Calculated properties

Calculations on monoclinic TlNaAs in C2/m, monoclinic with GGA-PBEsol yield an electronic DOS in a window of about ±0.2 eV centered on the Fermi energy of 0.353 states/eV per atom.
With r2SCAN+D4, we obtain for C9H3F2NO2S in C2/c an electron band mass of 5.94 m_e.
Calculations on orthorhombic In₄AuCoSr₂ in Amm2, orthorhombic with HSE06 hybrid DFT yield a calculated band-gap energy of 0.00 eV.
Calculations on orthorhombic Ga₂Zn₄La in Cmmm, orthorhombic with PET-OMat-S (machine-learned potential) yield a minimum optical phonon frequency ω_min at the Γ point (imaginary modes negative) of 37.47 cm^-1.